DFT results

Fe3Co5 in No. 156 | PBEsol+DMFT | max. long-lived d moment (PM state) 1.649 μB | largest instantaneous d-electron local moment 2.341 μB
Sr2PdGa3 in No. 187, neutral H interstitial defect (H_i), 24-atom cell | DFT (r2SCAN) | DOS near EF (about ±0.4 eV) 0.489 states/eV per atom
double perovskite Cs2NaSbCl6 in Fm-3m, neutral Sb vacancy, 40-atom cell | MVS | total magnetic moment per cell 1.01 μB | largest local spin magnetic moment μ_spin 0.250 μB
Ta2VC2(11-20) slab in No. 166, 4.6 Å film | hybrid DFT (HSE06) | vacuum work function 3.64 eV
MnIn2S2Se2 in No. 8 | vdW-DF2 | DOS near EF (about ±0.4 eV) 0.209 states/eV per atom | largest local spin magnetic moment μ_spin 3.825 μB
HfNAt, P substituting for N (PN) in a sheet, 1 in 8 | HISS (remark: doubtful) | VBM depth below vacuum 5.76 eV
Co2Ni8Zn in C2/m | PET-OMat-S (machine-learned potential) | Voigt–Reuss–Hill shear modulus 87.30 GPa | modulus of elasticity (Hill average) 226.4 GPa | ν_VRH 0.297 | isotropic aggregate VP 5.808 km s⁻¹ | transverse elastic wave velocity in the polycrystal 3.121 km s⁻¹ | elastic-constant Debye temperature TD 466.6 K
stannite-type Cu2HgSiTe4 | PET-OMAD-S (machine-learned potential) | mean atomic volume 27.5 Å3/atom
InGa5AlSb7 in Cm, neutral Al interstitial, 28-atom cell, from the pure elements | hybrid DFT (HSE06) (remark: doubtful: it includes the strain energy of another functional's geometry) | defect formation enthalpy ΔHf 2.54 eV
Na2Fe2OSe2(100) slab in No. 139, 8.0 Å film | DFT-PBEsol | surface energy 0.55 J/m²
MgZr9In2 in No. 123, neutral H interstitial defect (H_i), 24-atom cell, from the pure elements | DFT (r2SCAN) | defect formation enthalpy ΔHf -0.86 eV
HfTa6Mo2 in No. 12 | SCAN+rVV10 (remark: doubtful: it includes the strain energy of another functional's geometry) | E_form -0.08 eV atom⁻¹